Within RPBE-D3//r2SCAN+rVV10, Si(nPr)Cl3 adsorbed on amorphous Si3N4 with 4.3 NH2 and 4.3 NH per nm² (intact molecule, surface coverage 0.86 nm^-2) (remark: not checked against measurements; one small patch, and a learned potential made the glass; the surface is metastable, as it has a lower form) is found to have an adsorption energy (negative if bound) of -0.71 eV. Within RPBE-D3//r2SCAN+rVV10, atomic H adsorbed on α-quartz SiO2(0001) with 9.7 geminal silanols per nm² (coverage of 0.70 nm⁻²) (remark: the same calculation in r2SCAN+rVV10 missed its lab check) is found to have an adsorption energy (negative if bound) of -0.05 eV and an adsorption energy (against half a free H2 molecule) of 2.24 eV. Within r2SCAN+rVV10, WOCl$_{4}$ on an initially clean (110) surface of NiAl (intact molecule, surface coverage 1.08 nm^-2) (remark: this method missed its lab check; partly dissociated, with a bond stretched by over 18%) is found to have an adsorption energy (negative if bound) of -2.51 eV. Ru(acac)3 adsorbed on Ru(0001) precovered with 5.0 H per nm² (1.59 nm² cell, acac: acetylacetonate) was studied in RPBE//rev-vdW-DF2 (remark: the same calculation in rev-vdW-DF2 missed its lab check on clean surfaces; the search may have missed a lower arrangement of the layer), where its adsorption energy (negative if bound) equals 1.36 eV and its change in adsorption energy from the clean surface (positive if weaker) equals 0.31 eV. the N$_{2}$H$_{4}$ adsorption complex on OH-covered amorphous InGaZnO$_{4}$, with 6.9 OH groups/nm² (intact molecule, surface coverage 0.86 nm^-2) was studied in ωB97M-V//r2SCAN+rVV10 (remark: not checked against measurements; one small patch, and a learned potential made the glass; the surface is metastable, as it has a lower form), where its adsorption energy (negative if bound) equals -1.32 eV. Within RPBE-D3//r2SCAN+rVV10, butanal adsorbed on 4H-SiC(0001), with one OH on each top Si atom (intact molecule, surface coverage 1.02 nm^-2) (remark: not checked against measurements; an idealized termination) is found to have an adsorption energy (negative if bound) of -0.40 eV. Within r2SCAN+rVV10, atomic N adsorbed on Mo(110), with half a layer of O in threefold hollows (2×1) (coverage 0.89 per nm²) (remark: not checked against measurements) is found to have an adsorption energy (negative if bound) of -5.98 eV and an adsorption energy (against half a free N2 molecule) of -1.19 eV. Within RPBE-D3//r2SCAN+rVV10, SiMe3Cl adsorbed on AlN(0001), with NH2 on three in four of the top Al atoms and NH3 on the rest (intact molecule, surface coverage 1.00 nm^-2) (remark: not checked against measurements; the slab has an unscreened polarization field) is found to have an adsorption energy (negative if bound) of -0.42 eV. Within r2SCAN+rVV10, SiH$_{2}$I$_{2}$(ads) on TiN(111) with oxygen termination (1 ML, next nitrogen sites) and an H:O ratio of 1:3 in the terminating layer, H being bound to O (intact molecule, surface coverage 1.08 nm^-2) (remark: not checked against measurements; an idealized termination) is found to have an adsorption energy (negative if bound) of -0.60 eV. EtNH2 adsorbed on bare RuAl(110) (intact molecule, surface coverage 1.00 nm^-2) was studied in rev-vdW-DF2 (remark: the same calculation in r2SCAN+rVV10 missed its lab check), where its adsorption energy (negative if bound) equals -1.35 eV. Within r2SCAN+rVV10, HF adsorbed on Si(100)-(2×1) with one OH and one H per dimer, all OH on the same side of the row (intact molecule, surface coverage 0.85 nm^-2) (remark: not checked against measurements) is found to have an adsorption energy (negative if bound) of -0.73 eV. Within HSE06-D3//r2SCAN+rVV10, InCl$_{3}$ adsorbed on hydroxylated anatase TiO$_{2}$(001) with 4.7 × 10¹⁴ terminal OH per cm² (intact molecule, surface coverage 0.78 nm^-2) (remark: not checked against measurements; the real surface's reconstruction is left out; counts from the monomer, though the vapour can be largely dimers) is found to have an adsorption energy (negative if bound) of -1.89 eV. Within RPBE//rev-vdW-DF2, CH3CN adsorbed on Ni/Si-terminated NiSi(010) (axes b < a < c) (remark: the same calculation in rev-vdW-DF2 missed its lab check) is found to have an adsorption energy (negative if bound) of -0.99 eV and a formation energy (against CH4(g), NH3(g) and H2(g)) of 2.49 eV. Within r2SCAN+rVV10, EtSH adsorbed on hydroxylated β-Ga2O3(010), with 5.8 terminal OH and 5.8 bridging OH per nm² (intact molecule, surface coverage 0.73 nm^-2) (remark: not checked against measurements) is found to have an adsorption energy (negative if bound) of -0.88 eV. Within HSE06-D3//r2SCAN+rVV10, N2 adsorbed on fluorinated monoclinic ZrO2(-111), with 18.0 F per nm² (coverage 0.75 per nm², intact) (remark: not checked against measurements; the surface is metastable, as it has a lower form) is found to have an adsorption energy (negative if bound) of -0.22 eV. Within RPBE-D3//r2SCAN+rVV10, MeCHO adsorbed on bare Cu2O(111) (intact molecule, surface coverage 0.81 nm^-2) (remark: distant slab atoms move, so it may depend on the cell's size; the surface is metastable, as it has a lower form) is found to have an adsorption energy (negative if bound) of -0.94 eV. Within optB88-vdW//rev-vdW-DF2, C$_{2}$H$_{2}$(ads) on the mixed Mo–Si termination of tetragonal MoSi$_{2}$(110) (remark: the same calculation in rev-vdW-DF2 missed its lab check) is found to have an adsorption energy (negative if bound) of -3.03 eV and a formation energy (against CH4(g) and H2(g)) of 1.40 eV. Within rev-vdW-DF2, AlCl₃ adsorbed on the Rh(111) surface (remark: this method missed its lab check; some starts fell apart, so it may be short-lived) is found to have an adsorption energy (negative if bound) of -2.13 eV and a formation energy (against Al(s), HCl(g) and H2(g)) of -5.13 eV. Within vdW-DF2, the clean Pd(111) surface with adsorbed methanol (intact molecule, surface coverage 0.95 nm^-2) (remark: the same calculation in r2SCAN+rVV10 missed its lab check) is found to have an adsorption energy (negative if bound) of -0.44 eV. Within ωB97M-V//r2SCAN+rVV10, PhSH adsorbed on amorphous Si2N2O with 1.7 NH2, 3.4 OH and 3.4 NH per nm² (intact molecule, surface coverage 0.85 nm^-2) (remark: not checked against measurements; one small patch, and a learned potential made the glass; the surface is metastable, as it has a lower form) is found to have an adsorption energy (negative if bound) of -0.82 eV. Within ωB97M-V//r2SCAN+rVV10, atomic F adsorbed on hydroxylated monoclinic HfO2(-111), with 2.3 terminal OH, 2.3 bridging OH and 2.3 H2O per nm² (coverage of 0.76 nm⁻²) (remark: not checked against measurements) is found to have an adsorption energy (negative if bound) of -2.28 eV and an adsorption energy (against half a free F2 molecule) of -1.46 eV. Within optB88-vdW//rev-vdW-DF2, Al(CH3CH(CH2)CH3)2(N(CH3)2) adsorbed on Al-terminated Al3Ta(110) (remark: the same calculation in rev-vdW-DF2 missed its lab check) is found to have an adsorption energy (negative if bound) of -2.13 eV and a formation energy (against Al(s), CH4(g), NH3(g) and H2(g)) of 4.33 eV. Within r2SCAN+rVV10//rev-vdW-DF2, SiCl$_{3}$N(CH$_{3}$)$_{2}$* on Si-terminated NbSi$_{2}$(10$\bar{1}$2) (remark: the same calculation in rev-vdW-DF2 missed its lab check) is found to have an adsorption energy (negative if bound) of -0.72 eV and a formation energy (against CH4(g), NH3(g), SiH4(g), HCl(g) and H2(g)) of -1.73 eV. Within rev-vdW-DF2//r2SCAN+rVV10, Si$_{2}$H$_{6}$/hydroxylated bixbyite Y$_{2}$O$_{3}$(111), bridging OH density 3.1 nm⁻² (intact molecule, surface coverage 0.52 nm^-2) (remark: not checked against measurements) is found to have an adsorption energy (negative if bound) of -0.88 eV. DMAC (AlMe2Cl) on bare MgO(100) (intact molecule, surface coverage 0.71 nm^-2) was studied in ωB97M-V//r2SCAN+rVV10 (remark: not checked against measurements; counts from the monomer, though the vapour can be largely dimers), where its adsorption energy (negative if bound) equals -2.30 eV. Within r2SCAN+rVV10, AlMe2Cl adsorbed on graphite(0001) (intact molecule, surface coverage 0.77 nm^-2) (remark: not checked against measurements; counts from the monomer, though the vapour can be largely dimers) is found to have an adsorption energy (negative if bound) of -0.56 eV. Cu(hfac)2 adsorbed on Al-terminated θ-CuAl2(001) precovered with 1.1 hfac per nm² (1.83 nm² cell, hfac: hexafluoroacetylacetonate) was studied in r2SCAN+rVV10//rev-vdW-DF2 (remark: the same calculation in rev-vdW-DF2 missed its lab check on clean surfaces; the surface itself rearranges; the layer rearranges into a higher form than its reference, and a lower one may exist), where its adsorption energy (negative if bound) equals -6.24 eV. HCl on Si$_{0.5}$Ge$_{0.5}$(100) where every dimer has OH on its Si atom and H on its Ge atom, these alternating sides along the row (intact molecule, surface coverage 0.82 nm^-2) was studied in ωB97M-V//r2SCAN+rVV10 (remark: not checked against measurements; one random arrangement of the alloy), where its adsorption energy (negative if bound) equals -0.44 eV. Within optB88-vdW//rev-vdW-DF2, surface-bound Al(N(CH$_{3}$)$_{2}$)3 on IrAl (110), Al/Ir-terminated (remark: the same calculation in rev-vdW-DF2 missed its lab check) is found to have an adsorption energy (negative if bound) of -3.14 eV and a formation energy (against Al(s), CH4(g), NH3(g) and H2(g)) of 1.49 eV. C$_{2}$H$_{4}$/Ta(110), clean surface (intact molecule, surface coverage 0.81 nm^-2) was studied in vdW-DF2 (remark: the same calculation in r2SCAN+rVV10 missed its lab check; at best metastable, as a reacted form is lower in r2SCAN+rVV10), where its adsorption energy (negative if bound) equals -1.00 eV. Within RPBE//rev-vdW-DF2, CH$_{3}$CCH on the (111) surface of copper (remark: the same calculation in rev-vdW-DF2 missed its lab check) is found to have an adsorption energy (negative if bound) of -0.47 eV and a formation energy (against CH4(g) and H2(g)) of 4.50 eV. Within r2SCAN+rVV10//rev-vdW-DF2, SiCl$_{2}$ on the Ru/Si-terminated CsCl-type RuSi(110) surface (remark: the same calculation in rev-vdW-DF2 missed its lab check) is found to have an adsorption energy (negative if bound) of -2.88 eV and a formation energy (against HCl(g), SiH4(g) and H2(g)) of -2.79 eV.